Simulation summary

formula & symmetry & case & theory & remark & computed band gap [eV] & observed \\
\hline
HfW2S3Se3 & - & two-dimensional structure, +0.5% biaxial strain in its plane & PBE & - & 0.31 & - \\
InGaAlP3 & No. 156 & - & GW (G0W0 from PBE) & - & 1.85 & - \\
GeSn5N8 & No. 6 & - & HSE06@PBE & - & 1.18 & - \\
SiGe & No. 4 & - & PBEsol & - & 0.38 & Si0.5Ge0.5 (alloy, amorphous): optical gap 1.43 eV (film, hydrogenated a-Si,Ge:H, about 50 at.% Ge, magnetron sputtered, Tauc plot) \\
Pd3As2Se2 & No. 12 & +5.4% shear strain between [010] and [001] & PBEsol & - & 0.00 & - \\
K2PbSnO3 & No. 5 & - & HSE06@PBE & doubtful: the step to a band edge, which was taken from another method's bands, may not hold here & 1.91 & - \\
PbSrHfNbO6 & No. 216 & -0.5% biaxial strain in the (001) plane & PBEsol & - & 0.00 & - \\
NaLiTa2O6 & No. 146 & +3% uniaxial strain along [1-100], other dimensions held & PBEsol & doubtful: the k-points may have missed a band edge, or a crossing of bands & 3.15 & - \\
tetragonal lead titanate & - & - & HSE06 & - & 2.70 & - \\
MgZnSi2N4 & No. 4 & - & HSE06@PBE & - & 4.93 & - \\
GeSi5N8 & No. 6 & -3.6% biaxial strain in the (001) plane & LAK & - & 4.97 & - \\
cubic aluminum nitride & No. 216 & - & HSE06@PBE & - & 4.61 & band gap 5.34 eV (zinc blende, indirect) \\